Calculated properties

With r2SCAN+rVV10, we obtain for Sr3C6Se2I2 (P-3m1) a net moment of 0.00 μB per atom. Calculations on Ac4N2S3 (C2/m) with r²SCAN yield a density of 6.74 g/cm³ and an energy above competing phases of 14 meV/atom.